| formula | symmetry | case | method | result |
|---|---|---|---|---|
| Bi₂RhSr | Immm, orthorhombic | (101) facet | r²SCAN+rVV10 | surface energy per unit area 0.77 J m-2 |
| BaTi(PO4)2 | C2/m | - | r2SCAN | B_0 70 GPa |
| BeLiAs | P4/nmm, tetragonal | - | ensemble Monte Carlo (on r²SCAN's valleys corrected by HSE06) | relative decrease in electron velocity between the peak-velocity field and twice that field 20 %; maximum of the electron velocity–field curve 1.50 10⁷ cm/s; electric field to reach 90% of the maximum electron drift velocity 69 kV/cm; electron drift mobility in the field direction from Monte Carlo simulation 340 cm²/(V s); average carrier energy for electrons under a 100 kV/cm applied field 0.151 eV; average electron velocity over the first 50 nm at 100 kV/cm 1.57 10⁷ cm/s |
| FePt5 | Cmmm | (131) surface | r2SCAN | vacuum work function 5.44 eV |